Computed values

Compound & Symmetry & experiment & Functional & Electronic permittivity by r2SCAN \\
\hline
cubic Li3Bi & - & - & r2SCAN meta-GGA & 10.60 \\
SrBeSiO4 & P63, hexagonal & - & r2SCAN meta-GGA & 2.80 \\
Ba2Cu2ThSe5 & C2/m, monoclinic & - & r2SCAN meta-GGA & 6.95 \\
chalcopyrite CuGaTe2 & I-42d & electronic permittivity 8 (298 K, from refractive index squared) & r2SCAN meta-GGA & 11.71 \\
Rb3P7 & P41, tetragonal & - & r2SCAN meta-GGA & 3.96 \\
ordered KBa0.5Sr0.5As & P-6m2, hexagonal & - & r2SCAN meta-GGA & 6.93 \\
BaCu2S2 & I4/mmm & - & r2SCAN meta-GGA & 8.18 \\
Na8P2Se & Immm, orthorhombic & - & r2SCAN meta-GGA & 5.66 \\
Rb2NiH6 & Fm-3m, cubic & - & r2SCAN meta-GGA & 2.64 \\
Cs2SrBr2Cl2 & I4/mmm, tetragonal & - & r2SCAN meta-GGA & 2.54 \\
Sr2CaBr6 & Pbcn, orthorhombic & - & r2SCAN meta-GGA & 2.93 \\
ordered K0.5Na0.5BO2 & Pmn21, orthorhombic & - & r2SCAN meta-GGA & 2.21 \\
TlLaSe2 & P63/mmc, hexagonal & - & r2SCAN meta-GGA & 6.99 \\
TlV3O8 & P21/m, monoclinic & - & r2SCAN meta-GGA & 4.91 \\
Cs2PoO3 & P63, hexagonal & - & r2SCAN meta-GGA & 2.96 \\
CsCdAs & P63/mmc, hexagonal & - & r2SCAN meta-GGA & 10.89 \\
chalcopyrite AgAlTe2 & - & - & r2SCAN meta-GGA & 7.62 \\
Sr2PbTiO6 & P21/c & - & r2SCAN meta-GGA & 5.27 \\
BiF3 & Ama2, orthorhombic & - & r2SCAN meta-GGA & 3.31 \\
CsYSiS4 & P212121 & - & r2SCAN meta-GGA & 4.30 \\
Lu2GeO5 & C2/c, monoclinic & - & r2SCAN meta-GGA & 3.54 \\
CsAuO & I4/mmm & - & r2SCAN meta-GGA & 3.76 \\
KHgCl3 & P4/mmm, tetragonal & - & r2SCAN meta-GGA & 3.58 \\
Cs2BeF4 & Pnma, orthorhombic & - & r2SCAN meta-GGA & 2.18 \\